First-principles data

* isolated neutral Zr–Tc diatomic system, lowest state found, V(r)/(Z_1Z_2e²/4πε_0r): scalar-relativistic r2SCAN (remark: not checked against measurements; r2SCAN's free Zr atom has a configuration that isn't the lowest in CCSD(T); r2SCAN's free Tc atom has a configuration that isn't the lowest in CCSD(T)) screening function (1 Å apart) 0.00724, screening function (1.1 Å apart) 0.00470, screening function (1.2 Å apart) 0.00298, screening function (1.3 Å apart) 0.00181, screening function (1.4 Å apart) 0.000999, screening function (1.5 Å apart) 0.000454
* isolated neutral Ne–Cd diatomic system, lowest state found, V(r)/(Z_1Z_2e²/4πε_0r): scalar-relativistic r2SCAN (remark: not checked against measurements) screening function (1.8 Å apart) 0.000761, screening function (2 Å apart) 0.000410, screening function (2.2 Å apart) 0.000228, screening function (2.4 Å apart) 0.000128, screening function (2.6 Å apart) 7.12e-05, screening function (2.8 Å apart) 3.82e-05
* an isolated pair of neutral Na and Fe atoms, lowest electronic state found, the interaction energy over the bare nuclei's repulsion: scalar-relativistic r2SCAN (remark: not checked against measurements) screening function (0.15 Å apart) 0.358, screening function (0.2 Å apart) 0.271, screening function (0.25 Å apart) 0.213, screening function (0.3 Å apart) 0.173, screening function (0.35 Å apart) 0.138, screening function (0.4 Å apart) 0.108
* isolated neutral Mn–Lu diatomic system, lowest state found, V(r)/(Z_1Z_2e²/4πε_0r): scalar-relativistic r2SCAN (remark: not checked against measurements) screening function (2.2 Å apart) -7.08e-05
* an isolated pair of neutral N and Pd atoms, lowest electronic state found, the interaction energy over the bare nuclei's repulsion: scalar-relativistic r2SCAN (remark: not checked against measurements) screening function (0.45 Å apart) 0.0862, screening function (0.5 Å apart) 0.0712, screening function (0.6 Å apart) 0.0469, screening function (0.7 Å apart) 0.0299, screening function (0.8 Å apart) 0.0190, screening function (0.9 Å apart) 0.0122
* isolated neutral Li–Hg diatomic system, lowest state found, V(r)/(Z_1Z_2e²/4πε_0r): scalar-relativistic r2SCAN (remark: not checked against measurements) screening function (2.6 Å apart) -0.000128
* isolated neutral P–Os diatomic system, lowest state found, V(r)/(Z_1Z_2e²/4πε_0r): scalar-relativistic r2SCAN (remark: not checked against measurements; lacks spin-orbit coupling, which matters here) screening function (0.9 Å apart) 0.0107, screening function (1 Å apart) 0.00731, screening function (1.1 Å apart) 0.00493, screening function (1.2 Å apart) 0.00329, screening function (1.3 Å apart) 0.00213, screening function (1.4 Å apart) 0.00125
* an isolated pair of neutral N and Pt atoms, lowest electronic state found, the interaction energy over the bare nuclei's repulsion: scalar-relativistic r2SCAN (remark: not checked against measurements) screening function (0.5 Å apart) 0.0529, screening function (0.6 Å apart) 0.0349, screening function (0.7 Å apart) 0.0225